Simulation summary

TaW2CN2 (P3m1) by PET-OMat-S (machine-learned potential) -> average volume per atom 11 A^3/atom